DFT results

compound; space group; theory; result
Au8Zn3Ga2; Cmmm; r2SCAN; "electrons per atom (filled shells, Ga 4p) 2.7; band centre from the Fermi level (filled shells, Ga 4p) -3.97 eV"
PaPuV2O8; P1; r2SCAN+U; "electrons per atom (filled shells, Pu 5f) 4.7; band centre from the valence band top (filled shells, Pu 5f) -2.63 eV; electrons per atom (filled shells, V 3d) 3.0; band centre from the valence band top (filled shells, V 3d) -3.34 eV; electrons per atom (filled shells, O 2p) 4.8; band centre from the valence band top (filled shells, O 2p) -4.22 eV"